Cs3KBeSe3 (space group P31c) by HSE06 → calculated bandgap energy 3.10 eV
Cr2P2O7 (space group C2/m) by r2SCAN+U → magnetic moment per atom 0.00 Bohr magnetons per atom
BaTa2WSe6 (space group P6322) by r2SCAN+rVV10 → cell volume per atom 25.1 Å3/atom
ThRhSn (space group P-62m) by r2SCAN → crystal density 11.13 g/cc, energy above the convex hull of competing phases -117 meV atom⁻¹, cohesive energy of the solid 5.86 eV/atom, density of states at the Fermi energy 0.22 per eV per atom
FeGe2N4 (space group I-42d) by r2SCAN → cell volume per atom 11.6 Å3/atom
NiPd (space group R-3m) by r2SCAN → magnetic moment per atom 0.57 Bohr magnetons per atom
K3Cr(O2)4 (space group I-42m) by r2SCAN → E_form -1.27 eV/atom
Tl2Hg3Te4 (space group C2/c) by r2SCAN → crystal density 8.24 g/cc, energy above the convex hull of competing phases -5 meV atom⁻¹, cohesive energy of the solid 1.89 eV/atom
LiSi2B (space group P42/mnm) by r2SCAN → shear modulus 46 GPa, Young modulus 120 GPa
TlMoCl6 (space group R3) by r2SCAN+U+rVV10 → max. atomic moment 2.10 μ_B, magnetization 0.00 T, E(lowest non-FM order) − E(FM) -20 meV per magnetic atom
FrInSe2 (space group C2/c) by r2SCANh → calculated bandgap energy 2.92 eV
Hg2TiSe2 (space group P-3m1) by r2SCAN+rVV10 → crystal density 8.34 g/cc, energy above the convex hull of competing phases 20 meV atom⁻¹, cohesive energy of the solid 3.12 eV/atom, density of states at the Fermi energy 0.11 per eV per atom